Formula & Symmetry & Theory & Remark & ΔH_f [eV atom⁻¹] \\
\hline
ordered Sn1.5Ge1.5N4 & Imm2 & PBE & doubtful: it includes the strain energy of another functional's geometry & 0.2 \\